Crystal  Space group  Functional  E_f [eV atom⁻¹]
ZrFe2Si2  I4/mmm  PBE  -0.7
CaInF3  R3m, #160  r2SCAN  -3.2
PbNb2O6 (lead niobate)  P2_1/c, #14  r2SCAN  -2.5
V4HO3  Pm-3m, #221  r2SCAN  -1.6
CaCeV2O8  I-4m2, #119  r2SCAN+rVV10  -3.1
Na2ThF6  Immm  r2SCAN  -3.8
Na2PdH4  I4/mmm, #139  r2SCAN  -0.3
α-mercury(I) molybdate  C2/c, #15  r2SCAN  -1.4
ThZrTe2  P4/mmm, #123  r2SCAN+rVV10  -1.0
BaAl2TeSe6  P1, #1  PBE  -0.8
La2Lu3Pd2Ag2  I4/mmm, #139  r2SCAN  -0.5
Cs2TlAsI6  R-3, #148  r2SCAN+rVV10  -0.9